First-principles data

According to HSE06 on r2SCAN geometries (VASP), interstitial He at the extrinsic stacking fault on (111) in cubic GaAs (F-43m) (charge state 0, relative to its most stable bulk site) (remark: not checked against measurements) has a relative energy of the site coordinated by 4 Ga, 0.4 Å from the fault centre towards the anion-terminated face of 0.006 eV and a site energy at 3.2 Å from the fault center toward the cation face, next to 3 Ga and 3 As of -0.189 eV.
At the scalar-relativistic PBE0 level, the Cr + Sn system (two neutral atoms in free space) (lowest state found, E(AB) − E(A) − E(B)) (remark: not checked against measurements) shows an interaction energy at a separation of 0.3 Å of 7746.8 eV, an interaction energy at a separation of 0.35 Å of 5218.8 eV, an interaction energy at a separation of 0.4 Å of 3650.2 eV, an interaction energy at a separation of 0.45 Å of 2641.8 eV, an interaction energy at a separation of 0.5 Å of 1952.6 eV and an interaction energy at a separation of 0.6 Å of 1058.4 eV.
According to G0W0@r2SCAN + r2SCAN relaxation energies, an arsenic interstitial (As_i) in cubic Dy2O3 (remark: a lower state may be missing; an unsure finite-size correction; the host's gap may be too narrow; not converged with the cell's size; not checked against measurements; 4f levels left out) has a (5+/3+) thermodynamic transition level above the valence band edge of 0.76 eV and a (3+/+) thermodynamic transition level above the valence band edge of 2.97 eV.
At the r2SCAN+rVV10 level, one Ir atom on free-standing monolayer 1H-WS2 with one S vacancy in the upper face (remark: this method missed its lab check) shows a maximum binding energy over all sites, relative to the free atom (positive = bound) of 5.54 eV, a relative energy of the permeation transition state (reference: isolated atom) of -0.67 eV, an E_f at the lowest-energy site (μ_Ir = bulk Ir) of 2.04 eV, a transition-state energy for passing through the sheet, relative to bulk Ir of 6.92 eV, a lowest-energy-site energy with respect to an adatom on the pristine monolayer of -2.74 eV and a saddle-point energy for permeation through the sheet, relative to an adatom on the pristine sheet of 2.14 eV.
According to BEEF-vdW on rescaled rev-vdW-DF2 geometries, Ag in place of one Ni atom 0.7 Å below the Si-terminated NiSi2(111) surface (Ag relaxes off the site) (remark: the same calculation in rev-vdW-DF2 missed its lab check on pure metals; reference state: metastable, as a structure with a displaced host atom lies lower) has a segregation energy relative to the equivalent site 3.8 Å below the surface (negative if this site is favored) of -1.46 eV.
At the r2SCAN level, an O atom (bonded to 1 Ga and 3 Zn; 3.99 Å from the defect) at an O vacancy holding two H (charge +2; as one H on metal and a hydroxyl; the missing O was bonded to 2 In, 1 Ga and 1 Zn; nearest metals Ga at 1.9 Å, Zn at 2.1 Å, In at 2.3 Å, In at 2.5 Å and Zn at 3.3 Å) in a-InGaZnO4 model prepared by cooling at 3 K/ps (remark: not checked against measurements; a learned potential made the glass; without the cell's charged background, about 0.2 eV higher per unit of positive charge; with the core hole its sign may differ) shows an O 1s XPS binding energy shift (initial-state approximation) referenced to the mean of all O sites in the defect-free film of -0.36 eV and an O 1s binding energy shift without final-state effects, relative to the same atom in the absence of the defect of 0.04 eV.
At the transition-state theory with Eckart tunneling on ωB97M-V//ωB97X-D3(BJ) level, the gas-phase protolysis SiH2I2 + CH3OH → SiHI2OCH3 + H2 (remark: this method missed its lab check on rates) shows a log10 of the ratio of reaction rate to collision rate at 100 °C in the high-pressure limit of -20.5, a log10 of the ratio of reaction rate to collision rate at 200 °C in the high-pressure limit of -17.4, a log10 of the ratio of reaction rate to collision rate at 300 °C in the high-pressure limit of -15.3 and a log10 of the ratio of reaction rate to collision rate at 400 °C in the high-pressure limit of -13.8.
According to ωB97M-V//ωB97X-D3(BJ), the gas-phase dissociative ionization e⁻ + S(O)H2 → H2S + O⁺ + 2 e⁻ (remark: not checked against measurements; unsure, as CCSD(T) disagrees) has a minimum energy thermochemically required for the reaction at 0 K of 16.53 eV.